DFT results

Task: estimate the r2SCAN+D3(BJ) result for C14H9I (Pnma) (at 3 GPa).
Answer: longest H bond length in the first coordination shell 1.083 Å and relative change in volume ΔV/V0 -13.18 %

Q: What does hybrid DFT (HSE06) give for Ga₄PAsSb₂ (Amm2, no. 38) (P = 1 GPa)?
A: The calculated Eg is 0.8 eV.

Q: What does DFT (r2SCAN) give for CsFeI3 (P63/mmc) (spins alternating (0001) planes) (remark: doubtful: the run may have ended in a false, metastable or unconverged electronic or spin state)?
A: The energy relative to the ferromagnetically initialized state is -21.24 meV per Fe atom.

Task: estimate the SevenNet-l3i5 (machine-learned potential) result for Ti₃SiC (Pm3̄m, no. 221).
Answer: incompressibility 157 GPa

Task: estimate the DFT (PBEsol) result for ScInN₂ (R3̄m, no. 166).
Answer: incompressibility 196 GPa

Task: estimate the hybrid DFT (HSE06) result for Ga₂AsSb (P3m1, no. 156) (at the lattice parameters of Ga₂PSb).
Answer: calculated Eg 0.2 eV
Experimentally, unstrained GaAs0.5Sb0.5 (alloy, F-43m) has a band gap of 0.81 eV.

Q: What does HSE06+D3 give for XeF2 (I4/mmm)?
A: The calculated minimum direct energy gap is 4.831 eV.

Q: What does DFT (PBEsol) give for DyCsSe₂ (R3̄m, no. 166)?
A: The formation enthalpy is -1.7 eV/atom.

Task: estimate the MACE-MPA-0 (machine-learned potential) result for TiCo (Pm3̄m, no. 221) (biaxial ε∥ = +1%, (110) plane).
Answer: elastic strain energy 1.645 meV/atom and half-trace of the in-plane stress tensor (compression negative) 1.953 GPa

Q: What does DFT (r2SCAN) give for Ti₂MoPd (P4/mmm, no. 123)?
A: The a-axis lattice constant is 3.163 Å, the unit-cell edge length c is 6.248 Å, the D_calc is 7.919 g/cm3 and the mean nearest-neighbor separation is 2.707 Å.

Q: What does DFT (r2SCAN) give for HgSnBi2 (I-42d)?
A: The density of states within about 0.2 eV of the Fermi energy is 0.145 states/eV per atom.

Task: estimate the PBEsol+DMFT result for Mn3Au4In (I4/mmm) (remark: not the ground state).
Answer: maximum long-time d-shell magnetic moment in the paramagnetic phase 3.810 μ_B and largest instantaneous d-shell magnetic moment 3.905 μ_B